Simulation summary

Formula; System; Method; Remark; ⁷¹Ga quadrupolar coupling constant C_Q [MHz]
amorphous InGaZnO₄ quenched at 3 K/ps; Ga atom (bonded to 4 O at 1.83 to 1.88 Å), quenched structure 5, no defects; r2SCAN with semicore states; "such values missed their lab check; a learned potential made the glass"; 13.5